Simulation summary

- bare W(110), HfCl4 adsorbed on a full inhibitor layer of methanethiol (bound by MeSH → CH3S* + ½ H2; 8.1 per nm²), less one molecule per cell,, 1.48 nm² cell: r2SCAN+rVV10 (remark: the reference layer relaxed to a lower form) shortest distance from the molecule's Hf to an inhibitor's H 2.87 Å, height of the precursor's Hf above the undisturbed layer's top heavy atom 3.4 Å, net Bader charge of the adsorbed molecule -0.07 e
- clean Ru(0001) surface, (cyclopentadienyl)tris(dimethylamido)hafnium adsorbed on a full inhibitor layer of methanethiol (bound by MeSH → CH3S* + ½ H2; 6.3 per nm²), in-plane cell area 1.57 nm²: r2SCAN+rVV10 shortest distance from the molecule's Hf to an inhibitor's H 3.19 Å, height of the precursor's Hf above the undisturbed layer's top heavy atom 3.7 Å, net Bader charge of the adsorbed molecule 0.00 e